{"compound": "Na2AuInCl6", "space_group": "P1", "method": "r2SCAN+rVV10", "principal EFG component Vzz at the In site [×10²¹ V/m²]": -6.31, "quadrupole asymmetry parameter for indium": 0.64, "unsigned quadrupole coupling constant (QCC) of In [MHz]": 118, "highest In NQR frequency [MHz]": 18.9}
{"compound": "PaSbH2", "space_group": "R-3m", "method": "r2SCAN + spin-orbit coupling", "VB spin splitting [meV]": 0.00, "valence-band spin-splitting coefficient α [eV Å]": 0.00, "conduction band spin-splitting energy [meV]": 0.00, "CB spin-splitting coefficient α [eV Å]": 0.00}
{"compound": "hexagonal Ti₄CuInN₂", "space_group": "P-6m2", "method": "r²SCAN", "unsigned quadrupole coupling constant (QCC) of In [MHz]": 389, "highest In NQR frequency [MHz]": 64.9, "principal EFG component Vzz at the N site [×10²¹ V/m²]": -0.15, "quadrupole asymmetry parameter for nitrogen": 0.00, "unsigned quadrupole coupling constant (QCC) of N [MHz]": 0.075, "highest N NQR frequency [MHz]": 0.056}
{"compound": "Ca2CuGa7", "space_group": "P4mm", "method": "r²SCAN", "principal EFG component Vzz at the Cu site [×10²¹ V/m²]": -3.47, "quadrupole asymmetry parameter for copper": 0.00, "unsigned quadrupole coupling constant (QCC) of Cu [MHz]": 18.4, "highest Cu NQR frequency [MHz]": 9.22}
{"compound": "Sr5Zn2Bi", "space_group": "I4/mcm", "method": "r²SCAN", "calculated bandgap energy [eV]": 0.0}
{"compound": "tetragonal Sr₂Pt₃AlSi₄", "space_group": "P-4m2", "method": "r²SCAN", "free-carrier plasma energy without interband screening [eV]": 4.94, "minimum unscreened plasma energy over polarizations [eV]": 3.39, "lowest-energy plasmon [eV]": 15.97, "localized surface plasmon resonance quality factor −ε1/ε2 at 633 nm": 0.59, "solar absorptance of an opaque sample [%]": 41, "daylight transmittance of a 10 nm film [%]": 41}
{"compound": "monoclinic K₂Hf₂S₅", "space_group": "C2/c", "method": "r2SCAN+rVV10", "principal EFG component Vzz at the K site [×10²¹ V/m²]": -1.23, "quadrupole asymmetry parameter for potassium": 0.61, "unsigned quadrupole coupling constant (QCC) of K [MHz]": 1.80, "highest K NQR frequency [MHz]": 0.951, "principal EFG component Vzz at the Hf site [×10²¹ V/m²]": 17.2, "quadrupole asymmetry parameter for hafnium": 0.36}
{"compound": "tetragonal LaZnGa₂Al", "space_group": "I-4m2", "method": "r²SCAN", "wavelength at the reflectance minimum [nm]": 430, "reflectance at the local minimum of the reflection spectrum [%]": 55}
{"compound": "triclinic InU₃O₁₀", "space_group": "P-1", "method": "r2SCAN+U", "principal EFG component Vzz at the In site [×10²¹ V/m²]": 14.5, "quadrupole asymmetry parameter for indium": 0.78, "unsigned quadrupole coupling constant (QCC) of In [MHz]": 271, "highest In NQR frequency [MHz]": 42.9}
{"compound": "tetragonal Cs₂EuBr₂Cl₂", "space_group": "I4/mmm", "method": "r2SCAN+rVV10 shifted to the HSE06 gap", "photon energy hν at the 1 per micron onset of direct absorption [eV]": 3.04, "calculated onset–gap separation (E_onset − E_gap) [eV]": 0.03, "photon energy hν at the 10 per micron onset of direct absorption [eV]": 3.79, "direct absorption coefficient at 589 nm [per μm]": 0.00, "ideal solar conversion efficiency of a 0.5 micron thick PV cell without phonon-assisted absorption [%]": 3.8}
{"compound": "orthorhombic YRhAl", "space_group": "Pnma", "method": "r²SCAN", "free-carrier plasma energy without interband screening [eV]": 2.89, "minimum unscreened plasma energy over polarizations [eV]": 1.94, "lowest-energy plasmon [eV]": 14.44, "localized surface plasmon resonance quality factor −ε1/ε2 at 633 nm": 0.08, "solar absorptance of an opaque sample [%]": 41, "daylight transmittance of a 10 nm film [%]": 26}
{"compound": "KNaNbOF5", "space_group": "P4/nmm", "method": "r2SCAN shifted to the HSE06 gap", "long-wavelength refractive index": 1.48, "clamped-ion dielectric permittivity ε(∞)": 2.20, "refractive index at a wavelength of 589 nm": 1.50, "static electronic birefringence": 0.128, "double refraction for 589 nm light": 0.137, "Abbe number": 57}